DFT results

Within DFT-r2SCAN, ZnNiLa2 (Amm2, #38) (+1.5% (001) biaxial strain) is found to have a d_max from Ni to its first coordination shell of 3.217 Å and an out-of-plane strain normal to (001) of -1.960 %.

Within DFT-r2SCAN, NbNi2 (Cmcm) (+1.6% biaxial strain in the (001) plane) is found to have a d_max from Ni to its first coordination shell of 2.895 Å and an out-of-plane strain normal to (001) of -1.602 %.

Within DFT-r2SCAN, Ir7NiTa4 (C2/m, #12) (-2% (001) biaxial strain) is found to have a d_max from Ni to its first coordination shell of 2.750 Å and an out-of-plane strain normal to (001) of 1.877 %.

Within DFT-r2SCAN, ordered Ta0.5Nb1.5Ni (Amm2, #38) (-0.8% (100) biaxial strain) is found to have a d_max from Ni to its first coordination shell of 2.821 Å and an out-of-plane strain normal to (100) of 1.209 %.

Within DFT-r2SCAN, MnP-type NiSi (Pnma) (-2% uniaxial strain along [001]) is found to have a d_max from Ni to its first coordination shell of 2.651 Å and a mean transverse strain ε_trans of 0.616 %.

Within DFT-r2SCAN, NiV4 (C2/m, #12) (+3% (001) biaxial strain) is found to have a d_max from Ni to its first coordination shell of 2.958 Å and an out-of-plane strain normal to (001) of -2.594 %.

Ga2Cu4Pt5Ni (C2/m, #12) (under 4 GPa) was studied in DFT-r2SCAN, where its d_max from Ni to its first coordination shell equals 2.697 Å and its dilatation ΔV/V equals -1.824 %.

NiAu2CuSn2 (Immm) was studied in DFT-r2SCAN, where its d_max from Ni to its first coordination shell equals 2.884 Å.

CoNiAgIr (Pmm2) (-0.5% uniaxial strain along [010]) was studied in DFT-r2SCAN, where its d_max from Ni to its first coordination shell equals 3.049 Å and its mean transverse strain ε_trans equals 0.160 %.